First-principles data

Calculations on Mo (Im3̄m, #229) ([111] compression with full transverse and shear relaxation) with r²SCAN (remark: past the first instability in r2SCAN) yield a distance between the Mo-Mo neighbours that the load stretches most (at 24% compressive strain) of 2.930 Å, a distance between the Mo-Mo neighbours that the load stretches most (at 26% compressive strain) of 2.960 Å, a distance between the Mo-Mo neighbours that the load stretches most (at 28% compressive strain) of 3.006 Å and a distance between the Mo-Mo neighbours that the load stretches most (at 30% compressive strain) of 3.052 Å.